Simulation summary

Ti2Mg2SrO7 (space group Imm2), P = 8 GPa by MS1 => calculated energy gap 2.20 eV
Zn4BeS3Te2 (space group R3m), -1% isotropic strain within the (10-10) plane by HSE => calculated energy gap 1.38 eV
LiBGeO4 (space group I-4) by GW (G₀W₀@HSE06) => calculated energy gap 8.47 eV
BiPbLi (space group P4/nmm), constrained to the LiPbSb lattice by vdW-DF-cx => calculated energy gap 0.00 eV
ordered In0.75Ga0.25Se0.5S0.5 (space group R3m) by N12-SX => calculated energy gap 1.60 eV
CsRbSbF5 (space group Amm2), -0.8% biaxial strain in the (100) plane by DSH => calculated energy gap 8.57 eV
D022 NbPd3 (space group I4/mmm), -1.5% biaxial strain in the (110) plane by HSE => calculated energy gap 0.00 eV
LaLuN2 (space group R-3m) by MS0 => calculated energy gap 0.37 eV